Calculated properties

We ran r²SCAN + transition-state theory with r²SCAN vibrations on HfSi2 (Cmcm) (0.2 at.% excess Si) (remark: this method missed its lab check on diffusion in compounds; a lower path may exist) and found that its activation energy for net-transport (not tracer) diffusion of Hf along the b axis at 300 °C is 6.36 eV, its log₁₀ of the b-axis Hf diffusivity for net mass transport (not the tracer diffusivity) in cm²/s at 100 °C is -85.4, its log₁₀ of the b-axis Hf diffusivity for net mass transport (not the tracer diffusivity) in cm²/s at 300 °C is -55.4, its log₁₀ of the b-axis Hf diffusivity for net mass transport (not the tracer diffusivity) in cm²/s at 400 °C is -47.1, its D$_{0}$,b(Hf), net-transport diffusion coefficient, not tracer is 3 cm²/s and its activation volume ΔV* of the net-transport diffusion coefficient of Hf along b (not the tracer coefficient) is 1.03 atomic volumes. We ran r²SCAN + transition-state theory with r²SCAN vibrations on AlHf (Cmcm) (0.2 at% Hf above stoichiometry) (remark: this method missed its lab check on diffusion in compounds; a lower path may exist) and found that its Arrhenius activation energy of the a-axis net-transport diffusion coefficient (not the tracer one) of Hf at 300 °C is 2.79 eV, its log₁₀(D$_{a}$ / cm² s⁻¹) for net Hf transport at 100 °C (non-tracer) is -42.3, its log₁₀(D$_{a}$ / cm² s⁻¹) for net Hf transport at 300 °C (non-tracer) is -29.2, its log₁₀(D$_{a}$ / cm² s⁻¹) for net Hf transport at 400 °C (non-tracer) is -25.5, its pre-exponential factor of the net-transport (not tracer) diffusion coefficient of Hf along a is 2e-05 cm²/s and its activation volume of the non-tracer, net-transport diffusivity of Hf in the [100] direction is 0.63 atomic volumes.